Task: estimate the r²SCAN result for tetragonal AgHf4In3 (I4/mmm, #139) (remark: metallic, and in good metals electrons carry most of the heat).
Answer: bulk over shear modulus 2.22, longitudinal sound speed 3.89 km/s, transverse sound speed 2.07 km/s, mean sound speed 2.31 km/s, Debye temperature 250 K and minimum lattice thermal conductivity 0.59 W/(m K)

Q: What does HSE give for tetragonal CeHgOSb (P4/nmm, #129)?
A: The calculated band gap is 0.5 eV.